DFT results

Task: estimate the r²SCAN+rVV10 result for a Cl atom (in Cl3Ti; bonded to Ti, and to Al of the surface; one of 2 alike) of the adsorbed product of the step TiCl4 → TiCl3* + Cl* on bare (111)-oriented aluminum surface (adsorption density 0.91 nm⁻²) (remark: the product may have lower forms).
Answer: chlorine–titanium bond length 2.33 Å, chlorine–aluminum bond distance to the surface 2.55 Å and height above the topmost non-hydrogen atom of the adsorbate-free surface 2.7 Å